Simulation summary

BaSr2S3 (space group Immm) | PET-OMat-S (machine-learned potential) | Hill-averaged shear modulus G_H 28.82 GPa | VRH Young's modulus 71.38 GPa | Poisson's ratio (Hill) 0.238 | isotropic aggregate V_P 4.704 km s⁻¹ | S-wave velocity of the polycrystalline material 2.757 km s⁻¹ | θ_D from elastic constants 293.4 K
CuRh2Pt (space group I4/mmm) | MACE-MPA-0 (machine-learned potential) | Hill-averaged shear modulus G_H 89.38 GPa | VRH Young's modulus 235.7 GPa | stiffness matrix element C11 283.9 GPa | stiffness matrix element C12 186.0 GPa | stiffness matrix element C13 174.8 GPa | stiffness matrix element C33 308.2 GPa